Simulation summary

- Tl$_{2}$NiI$_{6}$ (C2/m): r²SCAN+U+rVV10 unsigned on-site spin magnetic moment (Ni, w/ SOC) 1.17 μ_B, total spin magnetic moment with spin-orbit coupling 0.52 μB per formula unit